Computed values

We ran PBEsol on orthorhombic InSc2Mg in #47 (remark: doubtful) and found that its mean Fermi speed is 2.330 10⁵ m/s. We ran LDA on L12-ordered Pt3Cr ((001) plane strained biaxially by -1.5%) (remark: doubtful) and found that its mean Fermi speed is 3.059 10⁵ m/s. We ran optB88-vdW on rhombohedral LaBr2 in #160 ((0001) plane strained biaxially by -1.2%) and found that its mean Fermi speed is 1.047 10⁵ m/s, its E(ε) − E(0) is 1.643 meV/atom and its average in-plane stress (tensile positive) is -0.621 GPa. We ran PBEsol on ScLa2Y in I-4m2 and found that its mean Fermi speed is 2.658 10⁵ m/s, its G_Hill is 14.18 GPa, its E_VRH is 37.52 GPa, its single-crystal elastic constant C11 is 40.71 GPa, its single-crystal elastic constant C12 is 34.59 GPa and its single-crystal elastic constant C13 is 28.69 GPa. When tetragonal BiIn in #129 (+2.4% equibiaxial strain in (001), other strain components zero) is calculated with rev-vdW-DF2, the mean Fermi speed is 5.976 10⁵ m/s, the E(ε) − E(0) is 9.895 meV/atom and the average in-plane stress (tensile positive) is 1.938 GPa. When tetragonal RuLu2Ca in #123 is calculated with optB88-vdW (remark: doubtful), the mean Fermi speed is 2.696 10⁵ m/s. We ran PBEsol on Zn2SbTe in P-6m2 (remark: doubtful) and found that its mean Fermi speed is 8.857 10⁵ m/s. When orthorhombic Bi2SnPd in #65 (same cell size and shape as PdSnSb2) is calculated with r2SCAN+SOC (remark: doubtful), the mean Fermi speed is 7.990 10⁵ m/s. We ran r2SCAN+rVV10 on orthorhombic CuSi in #71 (at 10 GPa) (remark: doubtful) and found that its mean Fermi speed is 8.403 10⁵ m/s. We ran PBEsol on tetragonal SnCu2Mg in #123 (remark: doubtful) and found that its mean Fermi speed is 10.40 10⁵ m/s. We ran OFR2 on tetragonal PtCu2Ag in #119 (remark: doubtful) and found that its mean Fermi speed is 7.838 10⁵ m/s. We ran LAK on FePdPt2 in P4/mmm (remark: doubtful) and found that its mean Fermi speed is 4.375 10⁵ m/s and its spin polarisation near the Fermi level is -53.94 %. We ran PBEsol on cubic Ti3Te in #221 (remark: doubtful) and found that its mean Fermi speed is 2.604 10⁵ m/s. When trigonal TaVP2 in #164 (same cell size and shape as VWP2) is calculated with r2SCAN-L (remark: doubtful), the mean Fermi speed is 2.766 10⁵ m/s. When cubic Zn3Ge in #221 is calculated with r²SCAN (remark: doubtful), the mean Fermi speed is 13.35 10⁵ m/s. When rhombohedral Y2TeSe in #160 (uniaxial strain ∥ [11-20]: -1.5%) is calculated with PBEsol (remark: doubtful), the mean Fermi speed is 3.048 10⁵ m/s. When tetragonal InAuSc2 in #123 (at 1 GPa) is calculated with revTPSS (remark: doubtful), the mean Fermi speed is 3.258 10⁵ m/s. When Ti2S in P-3m1 is calculated with HSE12+SOC (remark: doubtful), the mean Fermi speed is 2.832 10⁵ m/s. We ran LDA on In in Cmcm (remark: doubtful) and found that its mean Fermi speed is 13.95 10⁵ m/s. We ran SCAN+rVV10 on TiTaWAl in F-43m (remark: doubtful) and found that its mean Fermi speed is 1.905 10⁵ m/s. When cubic Cu3Li in #221 is calculated with HSE06 (remark: doubtful), the mean Fermi speed is 9.738 10⁵ m/s. When trigonal SnInCuMg in #156 is calculated with PBEsol (remark: doubtful), the mean Fermi speed is 9.307 10⁵ m/s. We ran r²SCAN on hcp Cd (uniaxial strain ∥ [11-20]: -1.5%) (remark: doubtful) and found that its mean Fermi speed is 12.41 10⁵ m/s. We ran WC on cubic IrPdHf2 in #225 (same cell size and shape as Hf2MnIr) (remark: doubtful) and found that its mean Fermi speed is 5.460 10⁵ m/s. When orthorhombic Ag3Si in #65 is calculated with HSE06 (remark: doubtful), the mean Fermi speed is 10.99 10⁵ m/s. When cubic FeSi in #221 is calculated with optB88-vdW, the mean Fermi speed is 1.664 10⁵ m/s. We ran PBEsol on rhombohedral Y2SeS in #160 (remark: doubtful) and found that its mean Fermi speed is 3.517 10⁵ m/s. When NbRuNiCu in Pmmm is calculated with PBEsol, the mean Fermi speed is 3.742 10⁵ m/s, the G_Hill is 105.7 GPa, the E_VRH is 275.7 GPa, the Poisson's ratio (Voigt–Reuss–Hill average) is 0.304, the longitudinal wave velocity of the polycrystalline aggregate is 6.104 km s⁻¹ and the speed of sound (shear waves, polycrystal) is 3.236 km s⁻¹. When cubic AgSnGe in #216 is calculated with HSE06 (remark: doubtful), the mean Fermi speed is 10.36 10⁵ m/s. We ran rSCAN on Hf2TiRh in P4/mmm (remark: doubtful) and found that its mean Fermi speed is 2.738 10⁵ m/s. When tetragonal Ga2LiGe in #123 is calculated with rVV10 (remark: doubtful), the mean Fermi speed is 12.60 10⁵ m/s. We ran HSE06 on tetragonal TiSi in #123 (same cell size and shape as TiAl) and found that its mean Fermi speed is 5.641 10⁵ m/s.